With r²SCAN, we obtain for a Zn atom (neighbours O at 1.92, 1.92, 1.99 and 2.08 Å; nearest metal Ga at 3.04 Å; 3.24 Å from the defect) at interstitial H (charge 0; as H on metal; nearest metals Zn at 1.6 Å, In at 2.1 Å, Zn at 3.2 Å, In at 3.5 Å and Ga at 3.6 Å) in low-density a-InGaZnO<sub>4</sub> model with ρ = 4.75 g·cm⁻³ (remark: a learned potential made the glass; the structure isn't a minimum in HSE06; this form is never the stable one in HSE06) a local s spin magnetization inside the PAW sphere of -0.002 electrons, a p-projected spin density integrated over the atomic PAW sphere of -0.002 electrons and a d spin density integrated over the atom's PAW sphere of 0.013 electrons.